Computed values

Q: What does DFT-r2SCAN give for Al<sub>2</sub>AsGa<sub>3</sub>N<sub>3</sub>Sb in Cm, #8?
A: The ΔE<sub>f</sub> is -0.40 eV atom⁻¹.

Task: estimate the r2SCAN+SOC result for the (0001) surface of Ba3SrPt3 in R-3 (12.0 Å film).
Answer: work function 1.99 eV

Task: estimate the r2SCAN+D3(BJ) result for Br substituting for S (site 2 of 6) in NbSn4S6Se4 in P3m1 (1 in 24).
Answer: average DOS within approximately ±0.4 eV of the Fermi level 0.236 states/eV per atom

Q: What does DFT-r2SCAN give for the In<sub>2</sub>Sc<sub>3</sub>Se<sub>6</sub>(010) surface in C2/m, #12 (t<sub>film</sub> = 5.8 Å)?
A: The work function is 5.14 eV.

Task: estimate the DFT-r2SCAN result for Cu4PtAg4 in I4/mmm.
Answer: average DOS within approximately ±0.4 eV of the Fermi level 0.266 states/eV per atom

Task: estimate the DFT-PBEsol result for Pb<sub>Ga</sub> (site 2 of 2) in Ga<sub>2</sub>GeIn<sub>2</sub>Te<sub>5</sub> in Cm, #8 (1/6 substitution).
Answer: ΔE<sub>sub</sub> -0.02 eV

Task: estimate the DFT-HSE06 result for the (001) surface of TiAs in P213 (12.5 Å film).
Answer: work function 4.35 eV

Q: What does DFT-r2SCAN give for the Ag<sub>2</sub>BaCaZn<sub>2</sub>(11-20) surface in P-3m1, #164 (t<sub>film</sub> = 7.0 Å)?
A: The mean nearest-neighbor separation is 2.859 Å, the slab thickness d between the centres of the outermost atoms is 4.674 Å and the min. internuclear distance is 2.648 Å.